At the r2SCAN+rVV10 with HSE06 band edges level, Cd vacancy in Cd2TeSe in I-42d shows a N<sub>unpaired</sub> (q = +2) of 0.00, a N<sub>unpaired</sub> (q = 0) of 0.00, a N<sub>unpaired</sub> (q = -1) of 1 and a N<sub>unpaired</sub> (q = -2) of 0.00.

At the r2SCAN level, a nearest-neighbor V<sub>Hf</sub>–V<sub>O</sub> pair in HfO<sub>4</sub>Zr in Pc (modeled as an ordered alloy) (remark: the host may rearrange around v_Hf–v_O(0)) shows a metastable (0/-) acceptor level above the valence band of 0.65 eV.

At the HSE06 level, the (0 1 0) AuK<sub>3</sub>Sn<sub>4</sub> surface in Pmmn (K termination above Sn, from the bulk band edges) shows a VBM depth below vacuum of 2.2 eV.

According to DD-RSH-CAM, the point defect La<sub>Ba</sub> in norsethite BaC<sub>2</sub>MgO<sub>6</sub> in R-3c has a (2-/3-) triple acceptor level above the valence band of 7.91 eV and a (2-/3-) triple acceptor level below the conduction band of 1.16 eV.

According to r2SCAN+rVV10 with HSE06 band edges, the point defect Cr<sub>Sn</sub> in As<sub>3</sub>Mg<sub>2</sub>PSn<sub>2</sub> in C2 has an emission linewidth at 300 K for hole capture by the -1 charge state of 0.23 eV.

According to r2SCAN with HSE06 band edges, the point defect V<sub>Cd</sub> in BeCd<sub>3</sub>S<sub>4</sub> in I-42m (Wyckoff position 2a (0, 0, 0)) has a ZPL (e⁻ capture at q = -1) of 1.38 eV, a lattice relaxation energy for electron capture by the -1 charge state of 0.53 eV, an avg. phonon energy (e⁻ capture at q = -1) of 35 meV, a Huang–Rhys factor S (lower bound, electron capture, q = -1) of 15.2, a classical energy barrier to non-radiative electron capture by the defect in charge state -1 of 0.34 eV and a PL band maximum ħω_max for radiative capture of a CBM electron in charge state -1 of 0.85 eV.

According to r2SCAN, the (0 0 1) Hf<sub>5</sub>MgN<sub>6</sub> surface in C2/m (half a plane of MgHf<sub>2</sub> termination above 3 N) has a shift of the outer Mg atoms toward the vacuum, relative to the slab midplane of 0.01 Å and a shift of the outer Hf atoms toward the vacuum, relative to the slab midplane of -0.22 Å.

At the r2SCAN with HSE06 band edges level, the point defect V<sub>K</sub> in moskvinite-(Y) (KNa<sub>2</sub>O<sub>15</sub>Si<sub>6</sub>Y) (remark: further charges may be stable) shows a N<sub>unpaired</sub> (q = 0) of 1 and a N<sub>unpaired</sub> (q = -1) of 0.00.